{"compound": "Si: silicon with 3 As added and 2 Si removed, in charge state +2, structure 1d38f5", "method": "r2SCAN meta-GGA", "energy from the start [eV]": -0.62}